First-principles data

When a substitutional gallium dopant ($\mathrm{Ga_{C}}$) in cubic diamond (carbon) is calculated with r2SCAN, the d$_{NN}$(Ga–C) at q = 0 is 1.77 Å, the Ga displacement from the ideal lattice site, charge state 0 is 0.03 Å, the d$_{NN}$(Ga–C) at q = -1 is 1.78 Å and the Ga displacement from the ideal lattice site, charge state -1 is 0.00 Å.